{"formula": "Au2AlBi", "sg": "R-3m", "xc": "r2SCAN", "Au 5d orbital occupancy per atom": 9.6, "normalized first moment of the occupied Au 5d projected density of states about EF [eV]": -5.20, "Al 3p orbital occupancy per atom": 2.2, "normalized first moment of the occupied Al 3p projected density of states about EF [eV]": -4.23, "Bi 6s orbital occupancy per atom": 1.9, "normalized first moment of the occupied Bi 6s projected density of states about EF [eV]": -10.85}
{"formula": "Mg2GaAl", "sg": "C2/m", "xc": "r2SCAN", "Ga 4s orbital occupancy per atom": 1.5, "normalized first moment of the occupied Ga 4s projected density of states about EF [eV]": -6.01, "Ga 4p orbital occupancy per atom": 2.8, "normalized first moment of the occupied Ga 4p projected density of states about EF [eV]": -2.99, "Al 3p orbital occupancy per atom": 2.8, "normalized first moment of the occupied Al 3p projected density of states about EF [eV]": -3.22}
{"formula": "C₁₉H₁₄F₂O₅", "sg": "#2", "xc": "r²SCAN+rVV10", "F 2p orbital occupancy per atom": 5.2, "fluorine 2p band centre (filled states only, valence band top at zero) [eV]": -6.53}
{"formula": "Ag₃RhF₆", "sg": "#12", "xc": "r2SCAN", "Ag 4d orbital occupancy per atom": 9.9, "silver 4d band centre (filled states only, valence band top at zero) [eV]": -1.72, "Rh 4d orbital occupancy per atom": 7.1, "rhodium 4d band centre (filled states only, valence band top at zero) [eV]": -1.95, "F 2p orbital occupancy per atom": 5.6, "fluorine 2p band centre (filled states only, valence band top at zero) [eV]": -4.74}
{"formula": "CsCrP₂Se₆S", "sg": "#5", "xc": "r²SCAN+rVV10", "Cs 5p orbital occupancy per atom": 6.0, "cesium 5p band centre (filled states only, valence band top at zero) [eV]": -7.82, "Cr 3d orbital occupancy per atom": 4.7, "chromium 3d band centre (filled states only, valence band top at zero) [eV]": -1.77, "P 3p orbital occupancy per atom": 2.9, "Se 4p orbital occupancy per atom": 4.5}
{"formula": "Cs2LiAuCl6", "sg": "I4/mmm", "xc": "r²SCAN+rVV10", "Cs 5p orbital occupancy per atom": 6.0, "cesium 5p band centre (filled states only, valence band top at zero) [eV]": -6.00, "Au 5d orbital occupancy per atom": 9.0, "gold 5d band centre (filled states only, valence band top at zero) [eV]": -3.72, "Cl 3p orbital occupancy per atom": 5.6, "chlorine 3p band centre (filled states only, valence band top at zero) [eV]": -1.46}
{"formula": "HgPdIr2O6", "sg": "Cmmm", "xc": "r2SCAN", "Hg 5d orbital occupancy per atom": 9.9, "normalized first moment of the occupied Hg 5d projected density of states about EF [eV]": -5.92, "Pd 4d orbital occupancy per atom": 8.5, "normalized first moment of the occupied Pd 4d projected density of states about EF [eV]": -2.49, "Ir 5d orbital occupancy per atom": 6.7, "normalized first moment of the occupied Ir 5d projected density of states about EF [eV]": -3.38}
{"formula": "Ti₃Mn", "sg": "#71", "xc": "r2SCAN", "Ti 3d orbital occupancy per atom": 2.9, "normalized first moment of the occupied Ti 3d projected density of states about EF [eV]": -1.55, "Mn 3d orbital occupancy per atom": 6.1, "normalized first moment of the occupied Mn 3d projected density of states about EF [eV]": -1.47}
{"formula": "La₃In₃Ga", "sg": "#12", "xc": "r2SCAN", "La 5d orbital occupancy per atom": 2.1, "normalized first moment of the occupied La 5d projected density of states about EF [eV]": -1.45, "La 4f orbital occupancy per atom": 0.1, "normalized first moment of the occupied La 4f projected density of states about EF [eV]": -1.02, "In 5s orbital occupancy per atom": 1.1, "normalized first moment of the occupied In 5s projected density of states about EF [eV]": -5.32}
{"formula": "BaCuSb", "sg": "#187", "xc": "r²SCAN+rVV10", "Sb 5p orbital occupancy per atom": 4.6, "normalized first moment of the occupied Sb 5p projected density of states about EF [eV]": -2.71}
{"formula": "Bi2Ge3O9", "sg": "P63/m", "xc": "r2SCAN", "Bi 6s orbital occupancy per atom": 1.7, "bismuth 6s band centre (filled states only, valence band top at zero) [eV]": -7.82, "Bi 6p orbital occupancy per atom": 1.3, "bismuth 6p band centre (filled states only, valence band top at zero) [eV]": -3.47, "Ge 4s orbital occupancy per atom": 0.5, "germanium 4s band centre (filled states only, valence band top at zero) [eV]": -7.56}
{"formula": "lithium metatantalate", "sg": "#62", "xc": "r2SCAN", "Ta 5d orbital occupancy per atom": 2.3, "tantalum 5d band centre (filled states only, valence band top at zero) [eV]": -3.46, "O 2p orbital occupancy per atom": 5.0, "oxygen 2p band centre (filled states only, valence band top at zero) [eV]": -1.99}
{"formula": "Ta₃RuPt₂", "sg": "#51", "xc": "r2SCAN", "Ta 5d orbital occupancy per atom": 4.0, "normalized first moment of the occupied Ta 5d projected density of states about EF [eV]": -2.68, "Ru 4d orbital occupancy per atom": 7.3, "normalized first moment of the occupied Ru 4d projected density of states about EF [eV]": -2.57, "Pt 5d orbital occupancy per atom": 8.8, "normalized first moment of the occupied Pt 5d projected density of states about EF [eV]": -4.41}
{"formula": "BaPdPtIn₅", "sg": "#44", "xc": "r2SCAN", "Ba 5p orbital occupancy per atom": 6.0, "normalized first moment of the occupied Ba 5p projected density of states about EF [eV]": -13.81, "Pd 4d orbital occupancy per atom": 9.3, "normalized first moment of the occupied Pd 4d projected density of states about EF [eV]": -3.33, "Pt 5d orbital occupancy per atom": 9.1, "normalized first moment of the occupied Pt 5d projected density of states about EF [eV]": -3.37}
{"formula": "MnInHfS3", "sg": "Cmcm", "xc": "r2SCAN", "S 3p orbital occupancy per atom": 4.7, "normalized first moment of the occupied S 3p projected density of states about EF [eV]": -4.51}
{"formula": "Sr₂BN₂I", "sg": "#11", "xc": "r2SCAN", "B 2p orbital occupancy per atom": 1.5, "boron 2p band centre (filled states only, valence band top at zero) [eV]": -2.49, "N 2p orbital occupancy per atom": 4.5, "nitrogen 2p band centre (filled states only, valence band top at zero) [eV]": -1.72, "I 5p orbital occupancy per atom": 5.7, "iodine 5p band centre (filled states only, valence band top at zero) [eV]": -2.62}